Calculated properties

We ran r²SCAN+rVV10 on the ($\bar{1}$11) surface of monoclinic HfO$_2$, bare at first, then loaded with 3.1 HF per nm² (1.31 nm² cell) (remark: a rebuilt layer, which a real surface needn't reach; from a provisional projection) and found that its mean H-O ICOHP for added H bonded to 1 O is -9.26 eV and its ⟨ICOBI⟩(H–O), added H, CN_O = 1 is 0.75.